According to DD-PBE0 on HSE06 geometries, the H–vacancy complex (H$_{i}$–V$_{O}$) in α-aluminium oxide (charge 0, spin 1/2, about C1 symmetry, nucleus: Al with 5 O at 1.85 to 2.07 Å, 2.72 Å from the atom with the most spin) (remark: this charge is never the stable one) has a ²⁷Al C$_{Q}$ of 4.58 MHz and a net unpaired spin inside the atomic Voronoi polyhedron of 0.150 electrons.
According to r2SCAN on HSE06 geometries, a N antisite on the Al site in wurtzite aluminium nitride (charge -3, spin 1/2, about C1 symmetry, nucleus: Al with 4 N at 1.81 to 1.90 Å, 2.89 Å from the atom with the most spin) (remark: the sign means little, as η is near 1) has a ²⁷Al C$_{Q}$ of 4.20 MHz.